Computed values

r2SCAN run on low-density a-InGaZnO4 (ρ = 5.24 g/cm³), O atom (bonded to 2 In and 1 Zn; 2.67 Å from the defect) at an O vacancy (charge 0; the missing O was bonded to 3 In and 1 Zn; nearest metals In at 1.5 Å, In at 2.0 Å, Zn at 2.8 Å, In at 2.8 Å and In at 3.3 Å) (remark: such values missed their lab check; a learned potential made the glass) finished: C_Q (e²qQ/h) of ¹⁷O = 5.19 MHz, electric field gradient asymmetry parameter = 0.56